Computed values

[PBEsol] orthorhombic Cr₄Si₅Ta₂ (Ibam): net spin moment = 0.00 μB/atom
[r²SCAN+rVV10] CsHgBr3 (Pm-3m), (100) surface: surface formation energy = 0.23 J/m2
[r2SCAN] TaW2Si6 (C222), (021) surface: surface formation energy = 2.06 J/m2
[r²SCAN+rVV10] hexagonal Mg₃S₄V (P6₃/mmc): ΔE_f = -1.56 eV atom⁻¹
[HSE06] monoclinic HgNb₂O₈Tl₄ (C2/m): volume = 22.7 A^3/atom
[HSE06] triclinic ordered Bi₂Zr₀.₇₅Ti₁.₂₅O₇ (P1): volume = 13.7 A^3/atom
[r²SCAN, from the Fermi surface] orthorhombic BPd₄Pt₂ (Fddd): average unscreened plasma frequency = 5.04 eV
[r2SCAN] Li2La2Pr4Ga (I4/mmm): maximum phonon frequency ω_max at the Gamma point (no NAC) = 289 cm-1, wavenumber of the softest optical phonon = 35 cm-1, vibrational frequency of lanthanum moving in phase with its own copies = 65 cm-1
[r2SCAN] triclinic Cs₂MgMo₄O₁₆Ti(21̄0) surface (P1̄): surface formation energy = 0.45 J/m2
[r2SCAN] tetragonal Cu₃La₂Sb₄Sc (I4̄2d): rigidity modulus = 44 GPa, tensile modulus = 109 GPa
[r2SCAN] ScPt2Zn (Fm-3m): volume = 15.8 A^3/atom
[r2SCAN] In5S7 (C2/m): degree of current spin polarization (negative when minority-spin dominated) = 0.00 %, ω_p,min over all directions = 0.46 eV, largest plasma energy ħω_p along any direction = 3.50 eV, product of bulk resistivity and electron mean free path = 75.0 10⁻¹⁶ Ω m², ρ_0λ along the optimal transport axis = 31.1 10⁻¹⁶ Ω m², rms group velocity of electrons at the Fermi energy = 6.80 10⁵ m/s
[r2SCAN] tetragonal HfNNb₄ (P4/nmm): ΔE_f = -0.60 eV atom⁻¹
[r2SCAN] Yb2HfO4 (Pbam), (100) surface: surface formation energy = 1.19 J/m2
[PBEsol] Li2LuYFe2H12 (I-42d): net spin moment = 0.00 μB/atom
[r²SCAN+rVV10] tetragonal tungsten tetrachloride oxide (WOCl₄) (I4): crystallographic density D_x = 4.09 g/cm3, formation energy with respect to competing phases = -30 meV/atom, cohesive energy E_c = 4.19 eV atom⁻¹ [expt.: density 3.95 g/cm³ (tetragonal)]
[r2SCAN] PdF2-type cobalt difluoride: rigidity modulus = 50 GPa, tensile modulus = 133 GPa [expt.: CoF2 (rutile, P42/mnm): shear modulus 39.22 GPa (298 K, Hill average from single-crystal elastic constants, resonance)]
[r²SCAN+U] triclinic O₁₁Ti₆ (P1): wavenumber of the softest optical phonon = 110 cm-1
[HSE06] rhombohedral InLuS₂ (R3̄m): computed energy band gap = 1.21 eV
[r2SCAN] orthorhombic InNb₅SbTa (Pmm2): r2SCAN resistivity of a square wire of width 8 nm at room temperature = 151.0 μΩ-cm
[HSE06] Zn5BeSe4Br4 (Cmm2): ΔE_f = -0.95 eV atom⁻¹
[r2SCAN] monoclinic AsCsO₇P₂ (C2): volume = 17.3 A^3/atom
[r2SCAN] NaCaTi2W2Co4GeAs5 (Pm): computed energy band gap = 0.00 eV
[r²SCANh] monoclinic CaGa₄O₇ (C2/c) (remark: without LO-TO splitting): ω_max(Γ) = 820 cm-1
[r2SCAN] tetragonal GeLi₂O₈V₂ (P4̄): net spin moment = 0.00 μB/atom
[HSE06] LiAlSiS4 (Pc): computed minimum direct energy gap = 3.71 eV
[r²SCANh] rhombohedral Ge₂Li₂Te₃ (R3̄m): computed energy band gap = 1.54 eV
[r2SCAN] WPt2 (Immm): rigidity modulus = 149 GPa, tensile modulus = 386 GPa
[r2SCAN] cubic Hf₃MgN₄ (Pm3̄m): volume = 11.3 A^3/atom
[r2SCAN] cubic CrZn₇ (Fm3̄m): crystallographic density D_x = 7.48 g/cm3, cohesive energy E_c = 1.73 eV atom⁻¹
[HSE06] HgGa2SiSb4 (I-42m): computed minimum direct energy gap = 0.36 eV
[DD-RSH-CAM with spin-orbit coupling] MgMoTeO6 (P21212): computed energy band gap = 5.21 eV